Compound	Case	Theory	Remark	C_Q(¹⁷O) [MHz]
amorphous In-Ga-O with In:Ga = 1:1	O atom (bonded to 3 In and 1 Ga; 3.53 Å from the defect) at an O vacancy holding one H (charge +1; as H on metal; the missing O was bonded to 1 In and 2 Ga; nearest metals Ga at 1.7 Å, In at 2.2 Å, Ga at 2.8 Å, In at 3.4 Å and Ga at 3.6 Å)	LAK on r2SCAN geometries	such values missed their lab check; a learned potential made the glass; includes a lasting rearrangement of the glass	-2.13